Q: What does DFT (PBEsol) give for the band of the bend of OH bonded to Si (mixed with the Si-O stretch of OH bonded to Si; motion of the slab's own bonds; the higher in wavenumber of 2 such; 2 modes per cell) at the reacting site before the step O-SiMe3* + MoO2Cl2 → O-MoO2Cl* + SiMe3Cl (earlier: SiMe3(NMe2) binds at O-H and loses NMe2 as HNMe2) on α-cristobalite SiO2(101) with 4.9 single silanols per nm² (1.6 nm² cell) (remark: not checked against measurements)?
A: The infrared intensity (per cell, field normal to the surface) is 11 km/mol.